GFN1-xTB (tight binding) gives zincblende gallium arsenide (+2% biaxial strain parallel to (110)) a lowest zone-center optical phonon frequency (negative if imaginary) of 195.9 cm^-1. MACE-MPA-0 (machine-learned potential) gives Nb2AsP in Cc, no. 9 a lowest zone-center optical phonon frequency (negative if imaginary) of 119.8 cm^-1. Stillinger-Weber (force field) predicts that ZnHgCdS3 in P3m1, no. 156 (-1.2% biaxial strain parallel to (0001)) has a lowest zone-center optical phonon frequency (negative if imaginary) of 55.24 cm^-1. PBE predicts that 2H-copper indium oxide in P63/mmc, no. 194 (+1.2% biaxial strain parallel to (0001)) has a lowest zone-center optical phonon frequency (negative if imaginary) of 37.40 cm^-1. PET-OMat-S (machine-learned potential) predicts that GaIn2AsSb2 in Imm2, no. 44 (+3.6% biaxial strain parallel to (010)) has a lowest zone-center optical phonon frequency (negative if imaginary) of 44.86 cm^-1. MACE-MPA-0 (machine-learned potential) predicts that In2SbAs in P-4m2, no. 115 (uniaxial strain ε = +1.5% along [001]) has a lowest zone-center optical phonon frequency (negative if imaginary) of 39.59 cm^-1. r2SCAN predicts that SnHfSr2O6 in Fm-3m, no. 225 (at the lattice parameters of Sr2HfGeO6) has a lowest zone-center optical phonon frequency (negative if imaginary) of -206.0 cm^-1, a mean electronic dielectric constant ε∞ of 3.850, a zero-frequency electronic refractive index (directional average) of 1.962 and a linear birefringence (e-ray index minus o-ray index) of 0.000. LDA predicts that Cu2Th in P6/mmm, no. 191 has a lowest zone-center optical phonon frequency (negative if imaginary) of 129.6 cm^-1. PET-MAD-S 1.6 (machine-learned potential) gives Ba5Cl2Br8 in P4/n, no. 85 a lowest zone-center optical phonon frequency (negative if imaginary) of 38.15 cm^-1. SevenNet-l3i5+D3(BJ) (machine-learned potential) predicts that TiHfSi2N4O2 in P1, no. 1 has a lowest zone-center optical phonon frequency (negative if imaginary) of 123.7 cm^-1. SevenNet-l3i5 (machine-learned potential) gives NbHfO4 in R-3m, no. 166 a lowest zone-center optical phonon frequency (negative if imaginary) of 64.51 cm^-1. PBEsol gives a sheet of GeSe (+1.5% biaxial strain in its plane) a lowest zone-center optical phonon frequency (negative if imaginary) of 70.54 cm^-1.